First-principles data

[PBEsol] Ge1 Li2 O4 Zn1 (C2/m), (010) surface plane, t_film = 5.8 Å: electron affinity = 3.6 eV
[PBEsol] O4 Ta1 W1 (Cmmm), (100) surface plane, t_film = 14.0 Å: mean nearest-neighbour (NN) spacing = 1.974 Å, extent of the slab's atomic coordinates along the surface normal = 13.58 Å, smallest interatomic separation = 1.867 Å
[LDA] MnNiAs (F-43m), (110) surface, 8.0 Å film: total magnetic moment per atom = 1.3 μB/atom
[PBE] half-Heusler ScNiSb, Ge_Sb center, 1 of 8 replaced: a = 6.091 Å, mean dopant-site bond length (CN = 4) = 2.600 Å, per-atom volume change ΔV/V_0 = -1.207 %
[PBE] Mg1 O1, (110) surface plane, t_film = 8.9 Å: electron affinity = 2.5 eV; vs experiment: Mg1 O1 (Fm-3m): electron affinity 0.85 eV
[LDA] B2 Hf1 Ta1 (P4/mmm), (110) surface plane, t_film = 4.7 Å: calculated band gap = 0.0 eV
[MACE-MPA-0 (machine-learned potential)] C5 Mo6 (C2/m): lowest optical-branch frequency at the BZ center (negative for an imaginary mode) = 105.1 1/cm
[PBE] Ag1 O4 Tc1 (I41/a), (001) surface plane, t_film = 5.5 Å: calculated band gap = 1.2 eV